First-principles data

At the optB88-vdW//rev-vdW-DF2 level, the reaction Mo(N(CH3)2)2* + H* → Mo(N(CH3)2)* + HN(CH3)2* on Mo(110) (remark: this method puts whole depositions too far uphill) shows a ΔrE for separately adsorbed species of 1.30 eV.

According to r2SCAN+rVV10//rev-vdW-DF2, RuOF(a) → RuO(a) + F(a) on the Ru(0001) surface with a preadsorbed zinc density of 13.8 atoms/nm² (1.02 nm² cell) (remark: this method puts whole depositions too far uphill; the surface itself rearranges) has a ΔrE for separately adsorbed species of -0.46 eV.